When 3R-tungsten(IV) sulfide (R3m) (uniaxially strained by -1.6% along [11-20]) is calculated with PBE+D3(BJ), the wavenumber of the lowest-lying optical phonon at the Brillouin zone centre (negative if imaginary) is 295.7 cm-1.

We ran PBE on HfTiSiGe (Pmm2) and found that its unit-cell parameter a is 3.808 angstrom, its unit-cell parameter b is 7.508 angstrom, its c-axis length is 4.758 angstrom, its mass density is 7.987 g/cc and its mean NN distance is 2.645 angstrom.